{"formula": "hexagonal ordered Ge0.5Sn0.5C", "sg": "#187", "xc": "r2SCAN+rVV10", "calculated energy band gap [eV]": 1.2}